According to r2SCAN meta-GGA, a H_i center in zinc-blende InP (defect charge +1, point group C3v) (remark: further local modes may be missing) has a H–P bond length at the defect (64-site supercell, single k-point) of 1.419 angstrom and a total spin moment m_spin of 0 Bohr magnetons.